DFT results

- Ce2Mo2C3 [C2/m]: r2SCAN meta-GGA (remark: metallic, and in good metals electrons carry most of the heat) ratio of bulk modulus to shear modulus 1.68, longitudinal acoustic velocity 5.74 km s⁻¹, shear wave velocity 3.30 km s⁻¹, average acoustic velocity 3.67 km s⁻¹, θ_D 441 K, minimum lattice contribution to the thermal conductivity 1.1 W m⁻¹ K⁻¹
- V2PdN [Pmmn]: r2SCAN meta-GGA calculated bandgap 0.00 eV
- La3Fe2Si7 [Cmmm]: r2SCAN meta-GGA electric field gradient V_zz at Fe 2.12 ×10²¹ V/m², EFG asymmetry parameter η at the Fe site 0.49
- Ni4Zn3In [R-3m]: r2SCAN meta-GGA occupation n_5p per In atom 3.0, band center ε_5p − E_F of occupied In states -4.05 eV
- K4SbBr [C2/c]: r2SCAN+rVV10 average QTAIM charge of K 0.75 e, average QTAIM charge of Sb -2.09 e, average QTAIM charge of Br -0.90 e
- C14H11N3O2S [P-1]: r2SCAN+rVV10 ΔE_hull 314 meV/atom, crystal binding energy relative to isolated atoms 5.09 eV atom⁻¹, density 1.52 g/cm^3
- Pd2Ag3Au [P-3m1]: r2SCAN meta-GGA D(E_F) with spin-orbit interaction 0.38 per eV per atom
- Sc3RuAl2 [P4/mmm]: r2SCAN meta-GGA volume 18.3 Å³ per atom
- CrTiBr6 [C2/c]: r2SCAN+U+rVV10 shifted to the HSE06 gap refractive index in the long-wavelength limit 2.13, electronic dielectric constant 4.52, optical constant n at 589 nm 2.30, long-wavelength refractive-index anisotropy 0.089, Δn at 589 nm 0.149, direct absorption edge (α = 1 μm⁻¹) 2.22 eV
- Na2Li2RhO4 [C2/m]: r2SCAN shifted to the HSE06 gap index of refraction at 37° to the b-axis for a wavelength of 589 nm 1.94, refractive index at 589 nm in a direction 29° from the a axis 1.95, index of refraction at 59° to the b-axis for a wavelength of 589 nm 2.33
- Zr2Rh5Pt [Pbam]: r2SCAN meta-GGA mean Zr Bader volume 11.6 Å3, mean Rh Bader volume 16.2 Å3, mean Pt Bader volume 18.4 Å3
- CrRh2Ir5 [I4/mmm]: r2SCAN meta-GGA electric field gradient V_zz at Cr -0.87 ×10²¹ V/m², EFG asymmetry parameter η at the Cr site 0.00, absolute value of the nuclear quadrupole coupling constant of chromium 3.14 MHz, highest Cr NQR frequency 1.57 MHz, electric field gradient V_zz at Rh 0.40 ×10²¹ V/m², EFG asymmetry parameter η at the Rh site 0.00